{"formula": "MgPd₃O₆", "sg": "Cmmm, orthorhombic", "xc": "DFT-r2SCAN", "hole mass (along c) [m_e]": 0.53, "hole mass (along a) [m_e]": 8.4, "hole mass (along b) [m_e]": 26}
{"formula": "Sr₅C₄S", "sg": "Cm, monoclinic", "xc": "r2SCAN+rVV10", "resistivity times mean free path along worst axis [×10⁻¹⁶ Ω m²]": 893, "spin polarisation of current [%]": -15}
{"formula": "SrNi₃", "sg": "Pmmn, orthorhombic", "xc": "DFT-r2SCAN", "magnetic moment [μB per atom]": 0.3}
{"formula": "SrSb₂Se₄", "sg": "Cmcm, orthorhombic", "xc": "r2SCAN+rVV10", "quadrupole coupling size (Sb) [MHz]": 58.2, "highest NQR line (Sb) [MHz]": 17.4}
{"formula": "MnFeCl₄", "sg": "C2/m, monoclinic", "xc": "DFT-HSE06", "calculated least direct gap [eV]": 3.30}
{"formula": "Na₂AgNdI₆", "sg": "R3, rhombohedral", "xc": "r2SCAN+rVV10", "hole mass (in the ab plane) [m_e]": 0.98, "hole mass (along c) [m_e]": 9.3}
{"formula": "Hf₆Ni₂N", "sg": "C2/m, monoclinic", "xc": "DFT-r2SCAN", "nearest neighbours (Hf–N) [Å]": 2.24, "nearest neighbours (Hf–Ni) [Å]": 2.57}
{"formula": "Tm₂NiSn₆", "sg": "Cmmm, orthorhombic", "xc": "DFT-r2SCAN", "reflectance (450 nm) [%]": 54, "reflectance (550 nm) [%]": 58, "reflectance (633 nm) [%]": 62, "reflectance (650 nm) [%]": 62}
{"formula": "Ce₂MnO₂Te₂", "sg": "C2/m, monoclinic", "xc": "DFT-r2SCAN", "field gradient Vzz (Mn) [×10²¹ V/m²]": -8.07, "field gradient's asymmetry (Mn)": 0.08, "quadrupole coupling size (Mn) [MHz]": 64.4, "highest NQR line (Mn) [MHz]": 19.3, "field gradient Vzz (O) [×10²¹ V/m²]": 2.18, "field gradient's asymmetry (O)": 0.11}
{"formula": "LiInZrBr₆", "sg": "P3̄1c, trigonal", "xc": "r2SCAN+rVV10", "electron effective mass [electron masses]": 1.30}
{"formula": "TiNbCP", "sg": "P6₃mc, hexagonal", "xc": "DFT-r2SCAN", "colour CIELAB (L*)": 76, "colour CIELAB (a*)": -2, "colour CIELAB (b*)": 3, "colour CIELAB (C*)": 3}
{"formula": "NiGa₂S₄", "sg": "C2, monoclinic", "xc": "DFT-r2SCAN", "bulk modulus [GPa]": 52}